At the vdW-DF-cx level, ThNI (P4/nmm) shows a formation energy of -1.9 eV/atom.